Formula  System  Functional  Remark  log10 rate constant (cm3 molecule-1 s-1, 100 °C, high-P limit)  log10 rate constant (cm3 molecule-1 s-1, 200 °C, high-P limit)  log10 rate constant (cm3 molecule-1 s-1, 300 °C, high-P limit)  log10 rate constant (cm3 molecule-1 s-1, 400 °C, high-P limit)
the gas-phase protolysis NbF3I2 + HI → NbF2I3 + HF  -  transition-state theory with Eckart tunneling on PW6B95-D3(BJ)//ωB97X-D3(BJ)  the same calculation in ωB97M-V missed its lab check on rates  -18.8  -17.8  -17.1  -16.6
protonolysis reaction Al(CH₃)₃ + (CH₃)₂NNH₂ → Al(CH₃N(CH₃)NH)(CH₃)₂ + CH₄ in the gas phase  -  transition-state theory with Eckart tunneling on CCSD(T)//ωB97X-D3(BJ)  the same calculation in ωB97M-V missed its lab check on rates  -17.0  -16.6  -16.3  -16.1
the gas-phase ligand exchange InH2F + SiH4 → InH3 + SiH3F  -  transition-state theory with Eckart tunneling on CCSD(T)//ωB97X-D3(BJ)  not checked against measurements; overstated, as the saddle lies below the reactants; its basis overbinds saddles with such heavy atoms, so the barrier is probably too low  -13.8  -13.6  -13.4  -13.2
the gas-phase protolysis MoF6 + CH3CH2OH → Mo(CH3CH2O)F5 + HF  -  transition-state theory with Eckart tunneling on r2SCAN-D4//ωB97X-D3(BJ)  the same calculation in ωB97M-V missed its lab check on rates  -18.8  -18.0  -17.4  -16.9
WO₂Cl₂ + SiH(CH₃)₃ → WH(O)₂Cl + SiCl(CH₃)₃ (gas-phase ligand exchange)  -  transition-state theory with Eckart tunneling on CCSD(T)//ωB97X-D3(BJ)  not checked against measurements; its basis overbinds saddles with such heavy atoms, so the barrier is probably too low  -25.7  -23.4  -21.9  -20.9
protolytic elimination of HF from RuOF₃I + HI to form RuOF₂I₂ in the gas phase  -  transition-state theory with Eckart tunneling on CCSD(T)//ωB97X-D3(BJ)  the same calculation in ωB97M-V missed its lab check on rates; its basis overbinds saddles with such heavy atoms, so the barrier is probably too low  -17.4  -16.6  -16.1  -15.7
the gas-phase reaction Hf(CH3O)(MeCp)2(CH3) + SiH(NH2)3 → HfH(MeCp)2(CH3) + Si(NH2)3(OCH3)  second reactant: a molecular model of a hydride on nitride; surface modeled: silicon nitride  transition-state theory with Eckart tunneling on ωB97M-V//ωB97X-D3(BJ)  not checked against measurements; part of the path wasn't followed, so the barrier may be higher  -19.0  -18.5  -18.2  -17.9
protolytic elimination of CH₄ from Al(CH₃)₂(OH) + H₂O to form Al(CH₃)(OH)₂ in the gas phase  -  transition-state theory with Eckart tunneling on CCSD(T)//ωB97X-D3(BJ)  the same calculation in ωB97M-V missed its lab check on rates; overstated, as the saddle lies below the reactants  -13.9  -13.8  -13.7  -13.6
gas-phase ligand exchange Cu(dmap)2 + Al(CH3)3 → Cu(dmap)(CH3) + Al(dmap)(CH3)2  dmap: 1-dimethylamino-2-propoxide  transition-state theory with Eckart tunneling on PW6B95-D3(BJ)//ωB97X-D3(BJ)  not checked against measurements; overstated, as the saddle lies below the reactants; the pair may be trapped as a complex  -9.5  -9.7  -10.6  -11.4
the gas-phase silylation TaI5 + Si2Cl6 → Ta(SiCl3)I4 + SiCl3I  -  transition-state theory with Eckart tunneling on PW6B95-D3(BJ)//ωB97X-D3(BJ)  not checked against measurements  -37.7  -33.2  -30.3  -28.2
gas-phase reaction Al(CH₃CH(CH₃)O)(CH₃)(OH) + H₂O → Al(CH₃CH(CH₃)O)(OH)₂ + CH₄  -  transition-state theory with Eckart tunneling on CCSD(T)//ωB97X-D3(BJ)  the same calculation in ωB97M-V missed its lab check on rates  -14.5  -14.3  -14.2  -14.1
the gas-phase protolysis Si(CH3)3(N(CH3)2) + HBr → SiBr(CH3)2(N(CH3)2) + CH4  -  transition-state theory with Eckart tunneling on PW6B95-D3(BJ)//ωB97X-D3(BJ)  the same calculation in ωB97M-V missed its lab check on rates  -29.0  -25.9  -23.8  -22.3